r2SCAN predicts that Ca4Rh3 [C2/c] has a 44 component of the elastic stiffness tensor in Voigt notation of 24.1 GPa, a 55 component of the elastic stiffness tensor in Voigt notation of 27.9 GPa, a 66 component of the elastic stiffness tensor in Voigt notation of 19.9 GPa, a 15 component of the elastic stiffness tensor in Voigt notation of 0.9 GPa, a 25 component of the elastic stiffness tensor in Voigt notation of -6.6 GPa and a 35 component of the elastic stiffness tensor in Voigt notation of 8.0 GPa.
r2SCAN predicts that TaNiP [Pnma] has a 11 component of the elastic stiffness tensor in Voigt notation of 384 GPa, a 12 component of the elastic stiffness tensor in Voigt notation of 193 GPa, a 13 component of the elastic stiffness tensor in Voigt notation of 168 GPa, a 22 component of the elastic stiffness tensor in Voigt notation of 377 GPa, a 23 component of the elastic stiffness tensor in Voigt notation of 202 GPa and a 33 component of the elastic stiffness tensor in Voigt notation of 348 GPa.